First-principles data

With r2SCAN, we obtain for orthorhombic TiMnSi₂ in Pbam, No. 55 a net magnetization of 0.0 Bohr magnetons per atom.